Calculated properties

PBEsol run on tetragonal NpPd2Ge2 (P4/nmm, tetragonal) finished: volume = 18.0 A^3/atom
PBE run on cubic CsRbCa2H6 (Fm-3m, cubic) finished: volume = 19.2 A^3/atom